compound; symmetry; functional; volume per atom [Å3/atom]
AlLiSiSe4; I-4; PET-OMat-S (machine-learned potential); 24.9
W5Ta3; Im-3m; optB86b-vdW; 16.5